When F on O's site in amorphous In-Ga-Zn oxide (In:Ga:Zn = 4:2:3) (at an O site originally bonded to In at 2.05 Å, In at 2.10 Å, In at 2.11 Å) is calculated with HISS (remark: a learned potential made the glass; not checked against measurements; one site in one model), the Fermi level, counted upwards from the conduction band minimum, at which the ion takes two electrons and parts into a neutral O vacancy and a distant ion (charge +1) is 0.24 eV.
We ran HSE06 (relaxed in HSE06) on F on O's site in amorphous In-Ga oxide (In:Ga = 1:1) (at an O site originally bonded to Ga at 1.82 Å, Ga at 2.01 Å, In at 2.16 Å, In at 2.20 Å) (remark: a learned potential made the glass; not checked against measurements; one site in one model) and found that its Fermi level, counted upwards from the conduction band minimum, at which the ion takes two electrons and parts into a neutral O vacancy and a distant ion (charge +1) is 0.45 eV.